## 3 atomic planes of N-terminated cubic (rock-salt) TiN(111) sandwiched between two bcc W(110) electrodes, bottom layer first, 10, 9 and 10 surface cells matched in that order, strain at most 1.3%, close-packed rows parallel
r2SCAN results
remark: an idealized interface
interlayer spacing (between the TiN and the upper W): 1.26 Å
shortest N-W distance (between the TiN and the upper W): 2.07 Å
shortest Ti-W distance (between the TiN and the upper W): 2.78 Å

## hcp Ru(0001) / 3 atomic planes of Ta-terminated rock-salt TaN(111) / fcc Rh(111) junction, bottom-to-top order, 4:3:4 commensurate interface supercell (surface cells per layer), max. strain 0.3%, layer-to-layer twist of close-packed rows 30°, then 30°
r2SCAN results
remark: an idealized interface
interlayer spacing (between the TaN and the upper Rh): 2.16 Å
shortest N-Rh distance (between the TaN and the upper Rh): 3.50 Å
shortest Ta-Rh distance (between the TaN and the upper Rh): 2.41 Å